DFT results

clean monoclinic ZrO2(-111) slab, surface Zr atom (bonded to 6 O, and to O of the adsorbate; 1.3 Å below the adsorbate-free surface's top heavy atom) beside intact adsorbed EtOH, areal coverage of 0.75 per square nanometer; PBEsol ΔSCF on r2SCAN+rVV10 geometries (remark: its lab check passed, but had no case like this; its calibration, in a metal, may not carry over; less sure for a transition metal in a compound); EB(Zr 3d5/2) (adsorbate-free surface E_vac = 0, calibrated to one experimental line): 186.46 eV